Computed values

Calculations on L12 Pt3In (space group Pm-3m) (+0.75% uniaxial strain along [111]) with rev-vdW-DF2 yield an electronic density of states near the Fermi level (within about 0.2 eV) of 0.787 states/eV per atom, a Fermi-surface average of v_F of 3.857 10⁵ m/s, a strain energy of 0.622 meV/atom and a σ_uniaxial (tensile > 0) of 1.687 GPa. With PBEsol, we obtain for VSbO5 (space group C2/c, no. 15) a m_e* of 1.40 m_0. With EAM (force field), we obtain for Co2Pt2Al (space group C2/m) a lowest q = 0 optical phonon frequency ν_opt (minus sign if imaginary) of 99.96 cm^-1. With LDA, we obtain for stannite CuMn2InSe4 ((001) in-plane biaxial strain of -2.25%, no out-of-plane cell relaxation) a computed band gap E_g of 0.80 eV. Calculations on ScBS3 (space group R-3c) with PBEsol yield a cell volume per atom of 18.7 Å³/atom. With OFR2, we obtain for InSi2 (space group R-3m) an electronic density of states near the Fermi level (within about 0.2 eV) of 0.256 states/eV per atom and a Fermi-surface average of v_F of 11.70 10⁵ m/s. With rVV10, we obtain for HfMn2S6 (space group P-3m1) a lowest q = 0 optical phonon frequency ν_opt (minus sign if imaginary) of 24.81 cm^-1. Calculations on Mg2Zn2STe3 (space group Pm) with r2SCAN yield a cell volume per atom of 28.5 Å³/atom.